We ran r²SCAN+rVV10 on Sr2OsH6 [Fm-3m] and found that its dS/dΩ of the strongest Raman line within 1500–3000 cm⁻¹ is 265.8 10⁻⁹ per cm and steradian.
We ran optB86b-vdW on Bi2AsS2 [C2/m] and found that its mean atomic volume is 25.6 Å³/atom.
We ran r²SCAN, averaged at 300 K on GaGeS [R-3m] and found that its average hole effective mass is 0.40 m_e.
We ran PBEsol on Na2LiPd3 [R-3m] and found that its electrical resistivity of a square nanowire 8 nm wide at 300 K is 11.9 μΩ-cm.
When Cu2BeSiS4 [I-42m] is calculated with r2SCAN, the density is 3.66 g cm⁻³, the energy relative to competing phases is 35 meV per atom and the crystal binding energy relative to isolated atoms is 4.21 eV atom⁻¹.
When Li2PtSi [P63/mmc] is calculated with r²SCAN, for the best-conducting or the mean polarisation, the lowest plasmon energy (best-conducting or mean polarization) is 8.92 eV.
We ran r²SCAN+rVV10 on Ag6ClF2 [P-3m1] and found that its lowest principal plasma energy is 2.06 eV, its solar absorptivity of a planar surface is 50 %, its −ε′/ε″ (633 nm) is 0.00 and its reflectance (633 nm) is 46 %.
We ran r2SCAN on VSbO4 [Cc] (remark: without LO-TO splitting) and found that its maximum zone-center phonon frequency (no LO-TO splitting) is 936 cm^-1.
We ran r2SCAN on LiCl [Pnma] and found that its density is 1.65 g cm⁻³, its energy relative to competing phases is 26 meV per atom and its crystal binding energy relative to isolated atoms is 3.48 eV atom⁻¹. In the lab, LiCl (Fm-3m) shows a density of 2065 kg/m³. In the lab, LiCl (NaCl structure, Fm-3m) shows a cohesive energy of 3.56 eV per atom.
We ran r2SCAN on LuBi2O4Br [P4/mmm] and found that its E_f is -2.15 eV atom⁻¹.
When BeO (beryllium oxide) [Pnma] is calculated with r2SCAN, the density is 2.71 g cm⁻³ and the crystal binding energy relative to isolated atoms is 6.23 eV atom⁻¹. Experimentally, BeO (P63mc) has a cohesive energy of 6.12 eV per atom (heats of formation). Experimentally, BeO (alpha, hexagonal, P63mc) has a density of 3 g/cm³.
We ran r2SCAN on Rh2Ir7C [R3m] and found that its E_f is 0.13 eV atom⁻¹.
When AuCrTeSe [R3m] is calculated with HSE06, the calculated smallest direct gap is 1.53 eV.
We ran linear response in PBEsol on Pd6SiAs2 [P-62m] and found that its λ_e-ph is 0.46.
When RaAcPtAu3 [P3m1] is calculated with r2SCAN, the magnetic moment is 0.00 Bohr magnetons per atom.
We ran a calculation of effective masses (r²SCAN on HSE06's structure, without spin-orbit coupling) on layered perovskite strontium orthotitanate and found that its average effective mass of holes with the r²SCAN functional is 1.74 m_e, its electron effective mass for density of states calculations is 1.94 m_e, its m*_e along the lightest axis is 0.45 m_e, its splitting between the lowest and next conduction bands at the conduction band minimum is 0.88 eV, its density of states effective mass of holes m_dh is 3.57 m_e and its smallest principal effective mass of holes is 1.02 m_e.